First-principles data

cubic Ba₄S₃Se (Pm-3m, No. 221), with the lattice vectors of Sr₄S₃Se
functional: hybrid DFT (HSE06)
calculated band-gap energy: 2.55 eV

rhombohedral MgZn₃S₂Se₂ (R3m, No. 160), +0.5% axial strain in the [0001] direction
functional: M06-HF
calculated band-gap energy: 7.71 eV

rhombohedral CdHg₂ZnTe₄ (R3m, No. 160)
functional: hybrid DFT (HSE06)
calculated band-gap energy: 0.58 eV

Mg5ZnO6 (Amm2)
functional: hybrid DFT (HSE06)
calculated band-gap energy: 3.88 eV

trigonal TaMoS₃Te (P3m1, No. 156), ε_biax = +2% in the (0001) plane
functional: r²SCAN+rVV10
calculated band-gap energy: 0.00 eV

tetragonal AlB₂N₃ (I-4m2, No. 119), P = 3 GPa
functional: PBE0-1/3
calculated band-gap energy: 6.05 eV

orthorhombic Ba₂CuPdSn₆ (Amm2, No. 38)
functional: r²SCAN+SOC
calculated band-gap energy: 0.00 eV

monoclinic CuAgAl₂Br₈ (C2, No. 5)
functional: BLYP
calculated band-gap energy: 2.30 eV

orthorhombic barium germanate
functional: hybrid DFT (HSE06)
calculated band-gap energy: 5.50 eV

Ni2CuIn (I4/mmm)
functional: DFT (PBEsol)
calculated band-gap energy: 0.00 eV

tetragonal KNa₄CuO₂Se (P4/mmm, No. 123), -3% axial strain in the [001] direction
functional: hybrid DFT (HSE06)
calculated band-gap energy: 2.92 eV

InAlN2 (P3m1), +1% biaxial strain in the (11-20) plane
functional: evGW0@r²SCAN
calculated band-gap energy: 1.98 eV
measured: Al0.5In0.5N (alloy, wurtzite, P63mc): optical gap 2.56 eV (film, sputtered on sapphire, degenerate n-type 10^20-10^21 cm-3, Burstein-Moss shifted)

hexagonal SrPt₃In₂ (P6/mmm, No. 191)
functional: hybrid DFT (HSE06)
calculated band-gap energy: 0.00 eV

monoclinic MgCdZnTe₃ (Cm, No. 8)
functional: AM05+U
calculated band-gap energy: 1.41 eV

tetragonal MgCdZn₂O₄ (I-4m2, No. 119), ε_biax = +2% in the (001) plane
functional: hybrid DFT (HSE06)
calculated band-gap energy: 1.98 eV

rhombohedral CoPt₂NiSi₂ (R3m, No. 160), ε_biax = +1.5% in the (0001) plane
functional: DFT (PBEsol)
calculated band-gap energy: 0.00 eV